First-principles data

ordered In0.875Ga0.125As0.625Sb0.375 [Pm], Se replacing As (SeAs) (site 4 of 5), sublattice concentration 1/10; optB88-vdW (remark: doubtful: it includes the strain energy of another functional's geometry); substitution energy -0.23 eV
yttrium rhodium hydride YRhH6 [R-3m], Ba replacing Y (BaY), sublattice concentration 1/4; PET-OMat-S (machine-learned potential); substitution energy 1.08 eV